DFT results

crystal; symmetry; system; theory; remark; result
a single W adatom at an A step (with a square microfacet) of Mg(0001); -; -; r2SCAN+rVV10; "this method missed its lab check on barriers; the adatom is metastable, as it's lower once it enters or rearranges the surface"; step-edge diffusion barrier (hopping along the step's foot) 0.465 eV
Cu; Fm-3m, cubic; Si-Ti complex formed by replacing two Cu atoms with one Si and one Ti, supercell of 108 sites, pair distance 4.43 Å, ideal sites 4.37 Å apart, 2 shared host neighbours; PBEsol on rescaled r2SCAN geometries; the same calculation in r2SCAN missed its lab check on indium's pairs in Cu and Ag; binding energy E_b (positive values indicate an attractive interaction) 0.001 eV
α-quartz GeO2; P3121; Al on Ge's site next to Hf on Ge's site, charge 0, spin 1/2, about C1 symmetry, nucleus: O with 1 Ge at 1.74 Å and 1 Al at 1.75 Å, 2.46 Å from the atom with the most spin; hybrid DFT (HSE06); HSE06, which gave the structure, may spread the hole too far; "isotropic ¹⁷O HFCC -30.8 MHz; ¹⁷O anisotropic hfi parameter (A∥ − a)/2 -42.4 MHz; Voronoi spin population of the atom 0.255 electrons; PAW-sphere s spin population of the atom 0.006 electrons; p contribution to the site's PAW-sphere spin magnetisation 0.221 electrons"
isolated platinum adatom on the (110) surface of molybdenum subjected to 3% tensile biaxial strain; -; -; r2SCAN+rVV10; this method missed its lab check on metal adatoms; adsorption energy relative to the free atom (negative = bound) -6.738 eV
alpha-Al2O3; -; scandium-for-aluminum substitution (ScAl), charge +1, spin 1/2, about C1 symmetry, nucleus: Al with 5 O at 1.78 to 1.97 Å, 2.4 Å from the atom with the most spin; hybrid DFT (HSE06); the isotropic part lacks core polarization; "smallest-magnitude principal value of the ²⁷Al hyperfine tensor -10.6 MHz; aluminum-27 A-tensor principal value ranked second by magnitude -12.8 MHz; largest-magnitude principal value of the ²⁷Al hyperfine tensor -12.9 MHz"
reaction SiN(CH3)2* + H* → HN(CH3)2* + Si* on Si/Ti-terminated Ti5Si3(0001); -; -; r2SCAN+rVV10//rev-vdW-DF2; "the same calculation in rev-vdW-DF2 missed its lab check; run without spin, with rev-vdW-DF2's change with spin added; the program warned about an electronic state; the saddle is only one stage's, and another may be higher; a much lower path may exist; DFT didn't follow the whole path"; activation barrier from reactants adsorbed at infinite separation 2.53 eV
CoSi; P2_13, cubic; B bound to the Si vacancy, B coordinated by 7 Co and 6 Si, vacancy formation energy included, B referenced to α-rhombohedral boron and removed Si to elemental Si; RPBE on rescaled r2SCAN geometries; not checked against measurements; dissolution energy neglecting zero-point vibrations 1.58 eV
bare Rh(111) surface; -; ordered monolayer of the amine C6H7N (R-NH2 → RNH2*, R = phenyl); r2SCAN+rVV10 on rev-vdW-DF2 geometries; "not checked against measurements; a small difference, which magnifies errors"; incremental reaction energy per added molecule (3.22 → 4.02 nm⁻², negative if exothermic) -0.8 eV
m-ZrO2; -; oxygen vacancy paired with a calcium-for-zirconium substitution (VO–CaZr), charge +1, spin 1/2, on the O site with 3 Zr at a mean 2.09 Å, about C1 symmetry, nucleus: O with 2 Zr at 2.15 to 2.25 Å and 1 Ca at 2.27 Å, with the most spin; r2SCAN on HSE06 geometries; this charge is never the stable one; "C_Q(¹⁷O) -13.1 MHz; Voronoi spin population of the atom 0.749 electrons"
polar orthorhombic (Pca21) Hf0.5Zr0.5O2 with Er on 6.25% of the cation sites and compensating vacancies on 1.56% of the O sites; -; (111) film at 0% biaxial strain, one quasi-random Hf15Zr15Er2O63 cell, uniform polarization reversal with oxygen crossing the cation planes, through Pbcm; DFT-LDA; not checked against measurements; "ΔE_sw (switching barrier) 150.3 meV per formula unit; energy of the switched state referenced to the as-built state, dopants staying on the same sites 2.9 meV per formula unit; ferroelectric polarization P_s along c, half of the total reversal 2P_s 66.3 μC/cm2"
As2Se3 with an amorphous structure; -; one H2O molecule; PBE0-D3(BJ) on r2SCAN+rVV10 geometries; "not checked against measurements; a learned potential made the glass; in some cells one of the path's saddles is unconfirmed, so the barrier may be too low, or a lower path may be missing"; "overall permeation barrier along the optimal minimum-energy path (MEP) through the glass, referenced to the isolated gas species (5-cell median) 0.20 eV; median diffusion barrier over 5 cells (highest point on the lowest-barrier path through the glass, relative to the lowest-energy site) 0.76 eV"
cleavage of the Sn–O bond of the tin silicate cluster model SnF3-OSi(OH)3 by HF2⁻ in water; -; with 3 extra explicit water molecules and 1 M etchant, route where the new group first attaches to the metal; ωB97M-V/SMD//B3LYP-D4; "this method missed its lab check; includes the metal's uptake of water; the metal may hold too few waters; forms with a further bridge, which can be much lower, were left out"; "electronic energy of the entrance-channel complex relative to the separated-reactant asymptote -217.1 kJ/mol; TS1 electronic energy relative to the free reactants (Sn-F bond forms) -169.6 kJ/mol; E_el(INT1, bond intact, new non-water group on the metal) − E_el(separated reactants) -234.9 kJ/mol; ZPE-uncorrected electronic energy of TS2 relative to separated reactants, Sn-F forming plus H transfer -176.3 kJ/mol; electronic energy change from separated reactants to the second intermediate, in which the metal has gained a ligand other than water and the bond is still intact -252.8 kJ/mol; ΔE‡ of TS3 for 2 H transfers, measured from the separated reactants -241.8 kJ/mol"
diamond cubic Si; Fd-3m; Se on Si's site next to interstitial Cl, charge 0, spin 1/2, about Cs symmetry, nucleus: Si with 4 Si at 2.35 to 2.36 Å, 4.65 Å from the atom with the most spin, mean of 2 alike; PBEsol on HSE06 geometries; "probably depends on the cell's size; sensitive to the k-mesh"; Voronoi spin population of the atom 0.004 electrons
4H-SiC; -; silicon on the carbon site paired with silicon on the carbon site (SiC–SiC), 4H polytype, charge +1, spin 1/2, on the hexagonal site of C and the hexagonal site of C, about Cs symmetry, nucleus: Si with 4 Si at 2.17 to 2.22 Å, part of the defect and with the most spin, mean of 2 alike; hybrid DFT (HSE06); the isotropic part lacks core polarization; "²⁹Si A-tensor principal component of least magnitude -0.69 MHz; ²⁹Si A-tensor principal component of second-largest magnitude 0.92 MHz; ²⁹Si HF tensor principal value A_ii (largest in magnitude) -82.1 MHz"
aminated monoclinic HfO2(001) slab with 3.8 NH2 and 3.8 OH per nm², both in bridge sites; -; "C atom (in C6O6W; bonded to O and W; C-O 1.15 Å, C-W 2.02 Å) of reacted W(CO)6 (turned into C6H2NO6W (with NH2 from the slab, on Hf)), adsorbate coverage of 0.95 per nm²"; r2SCAN+rVV10; "the surface is metastable, as it has a lower form; other products may be lower"; vertical distance above the highest heavy atom of the adsorbate-free surface 4.0 Å
1L-WSe2; -; one impact of a neutral 15 eV Ar atom, 0° incidence (along the surface normal), flight line 0.51 Å from Se at the top and 1.48 Å from W 1.7 Å beneath the top, slab temperature 0 K, depth = distance below the highest host atom, negative if above; r2SCAN molecular dynamics; one trajectory, not a mean; "distance between the projectile and the closest atom at time 56.8 fs 2.63 Å; distance between the projectile and the closest atom at time 71.9 fs 2.73 Å; distance between the projectile and the closest atom at time 86.4 fs 3.06 Å; distance between the projectile and the closest atom at time 100.4 fs 3.50 Å; distance between the projectile and the closest atom at time 114.4 fs 3.97 Å"